Simulation summary

Formula; Space group; Case; Theory; Remark; Result; measured
SiGeSe2S2; P2_1, No. 4; (2,2) superlattice; r2SCAN+D3(BJ); -; formation energy -0.52 eV/atom; -
Mn2Mo2Fe; P4/n; 2 + 2 superlattice; DFT-PBEsol; -; "density 9.335 g/cm³; mean distance to the nearest neighbour 2.470 Å; lattice constant a 6.630 Å; lattice constant c 5.790 Å; mean distance from Mo to its 8 nearest neighbours 2.591 Å; mean distance from Mn to its 8 nearest neighbours 2.517 Å"; -
RuNiNb2; P4/mmm, No. 123; (1,1) superlattice; DFT (LDA); doubtful: it includes the strain energy of another functional's geometry; formation energy -0.16 eV/atom; -
CdPb2Se3; Immm, No. 71; -; DFT (r2SCAN); -; hole mass (harmonic mean over directions) 0.256 m_e; -
TiTcNiAl; F-43m; -; PBEsol+DMFT; -; "largest lasting moment of a d shell in the paramagnet 0.028 μB; largest instantaneous moment of a d shell 1.582 μB"; -
CoScBC; Pmm2, No. 25; (2,2) superlattice; DFT (r2SCAN); -; volume 11.0 Å³/atom; -
NiPtCo2Fe2; P6mm, No. 183; (1,1) superlattice; DFT (LDA); -; volume 11.1 Å³/atom; -
chalcopyrite ZnSiP2; I-42d, No. 122; -; DFT-PBEsol; -; electron effective mass 0.34 m_e; electron mass = 0.11 m_e (300 K, Hall effect)
Li2LaYCu4P4; P-3m1; 1 + 1 superlattice; hybrid DFT (HSE06); doubtful: it includes the strain energy of another functional's geometry; formation energy -0.93 eV/atom; -
Au5Ti; Cmmm, No. 65; -; PET-OMat-S (machine-learned potential); -; bulk modulus 131 GPa; -
CdBa2; I4/mmm, No. 139; -; r2SCAN+D4; -; density of states within about 0.4 eV of the Fermi level 0.962 states/eV per atom; -
PuSn2; P6/mmm; -; r2SCAN-L; doubtful: it includes the strain energy of another functional's geometry; formation energy -0.35 eV/atom; -
Pt6FeCr; Pmma, No. 51; (2,2) superlattice; DFT-PBEsol; doubtful; "magnetocrystalline anisotropy (positive for an easy axis) 0.305 meV/atom; magnetocrystalline anisotropy per volume (positive for an easy axis) 3.396 MJ/m³"; -
In4SeS; Amm2; -; DFT (r2SCAN); -; "lattice constant a 6.029 Å; lattice constant b 4.038 Å; lattice constant c 12.73 Å; density 6.111 g/cm³; mean distance to the nearest neighbour 2.824 Å; mean distance from Se to its 6 nearest neighbours 2.912 Å"; -
TiHfZr2Si4; Pm, No. 6; (1,1) superlattice; DFT-PBEsol; -; formation energy -0.93 eV/atom; -
Sc2AgCuS4; I-4, No. 82; (1,1) superlattice; DFT (r2SCAN); -; formation energy -1.32 eV/atom; -